r2SCAN gives a dilute Ir impurity in Co6GeSi [P4/mmm] an Ir-induced volume change per dopant atom of 6.9 Å3.